DFT results

formula  symmetry  case  method  result
ScGe  Cmcm  (111) surface, ending in Ge over Sc  r2SCAN  Δz of surface Ge (positive away from the slab center) 0.09 angstrom
(211) NiHg₄ surface  #229  terminated by half a plane of Hg over NiHg₂  r2SCAN  Δz of surface Hg (positive away from the slab center) -0.18 angstrom
(110) pyrochlore gadolinium ruthenate surface  -  terminated by half a plane of O over half a plane of GdRu, half a plane of O and GdRuO₃  r2SCAN  Δz of surface O (positive away from the slab center) -0.13 angstrom
(010) Zn₂TeS surface  #8  terminated by Zn₂TeS over Zn₂TeS  r2SCAN  Δz of surface S (positive away from the slab center) -0.07 angstrom; Δz of surface Te (positive away from the slab center) 0.32 angstrom
(010) NbCo₂B surface  #14  terminated by 2 Co over NbB  r2SCAN  Δz of surface Co (positive away from the slab center) -0.08 angstrom
YPt2Si  Pnma  (101) surface, ending in Y over Y and Pt2Si  r2SCAN  Δz of surface Y (positive away from the slab center) -0.14 angstrom
tungstia (WO₃)  #129  (101) facet, terminated by half a plane of O over O  r2SCAN  Δz of surface O (positive away from the slab center) 0.27 angstrom
cupric tungstate (CuWO₄)  #2  (110) facet, terminated by O over WO  r2SCAN  Δz of surface O (positive away from the slab center) -0.40 angstrom
Rb₂Mo₃O₉(SeO₃)  #173  (10-10) facet, terminated by half a plane of O over half a plane of O and O  r2SCAN  Δz of surface O (positive away from the slab center) -0.39 angstrom
Ca2VO4  Pbam  (010) surface, ending in CaO over O  r2SCAN+U  Δz of surface Ca (positive away from the slab center) -0.24 angstrom; Δz of surface O (positive away from the slab center) -0.05 angstrom
(011) Ta₁₁Ru surface  #71  terminated by half a plane of Ru over Ta  r2SCAN  Δz of surface Ru (positive away from the slab center) -0.34 angstrom
scandium(III) fluoride (ScF₃)  #221  (110) facet, terminated by half a plane of F over ScF  r2SCAN  Δz of surface F (positive away from the slab center) 0.23 angstrom